Calculated properties

formula	symmetry	functional	result	experiment
Ca(BH4)2	P42/m	r2SCAN+rVV10	density 1.22 g/cm³; energy above competing phases 6 meV/atom; cohesive energy 3.45 eV/atom	Ca(BH4)2 (phase not stated): density 1.069 g/cm³
Pt2In2O7	Fd-3m	DFT-r2SCAN	magnetic moment 0.00 μB/atom	-
Ag$_{2}$S	Cmcm, orthorhombic	r2SCAN+D4	formation energy -0.06 eV/atom	Ag2S (acanthite, P21/c): formation enthalpy -32.346 kJ/mol (298.15 K)
K2ZnI4	P21	DFT-r2SCAN	computed least direct gap 3.79 eV	-